With r²SCAN+D3(BJ)-ATM, we obtain for Ti$_{3}$ZrS$_{4}$Se$_{4}$ (Cm) (remark: doubtful: it includes the strain energy of another functional's geometry) a ΔE$_{mix}$ vs. P63mc ZrSSe and P63mc TiSSe of 19.12 meV atom⁻¹.